{"formula": "Cr1 O6 Sr2 Ta1", "sg": "P4/mbm", "case": "FM ordering", "xc": "DFT-HSE06", "calculated bandgap energy [eV]": 2.0}
{"formula": "Al5 In1 Sb6", "sg": "Pm", "case": "(001)-plane biaxial strain: +1%", "xc": "HSE06@PBE", "calculated bandgap energy [eV]": 1.5}
{"formula": "Ag2 Hg1 Se1 Si1 Te3", "sg": "P1", "xc": "DFT-HSE06", "calculated bandgap energy [eV]": 1.0}
{"formula": "Sr3Pd3Ga2Sn", "sg": "Cm", "xc": "DFT-HSE06", "calculated bandgap energy [eV]": 0.0}